First-principles data

[TASK] O vacancy near the o-HfO2(100)/a-SiO2 interface, 5.7 Å into the amorphous SiO2 from interface 1, at a site bonded to 2 Si (remark: one site in one model; a metastable level in HSE06; includes a wider rearrangement of the stack; the same calculation in HSE06 missed its lab check): transition level above valence band of orthorhombic HfO2 (+2/+1) = 2.47 eV, transition level above valence band of orthorhombic HfO2 (+1/0) = 1.87 eV
[TASK] H interstitial (H_i) near the interface, o-HfO2(100) on a-Al2O3, 3.5 Å into the amorphous Al2O3 from interface 1, bonded to 1 O at charge +1, bonded to 2 Al at charge -1 (remark: one site in one model; a metastable level in HSE06; the same calculation in HSE06 missed its lab check): transition level above valence band of orthorhombic HfO2 (0/-1) = 1.67 eV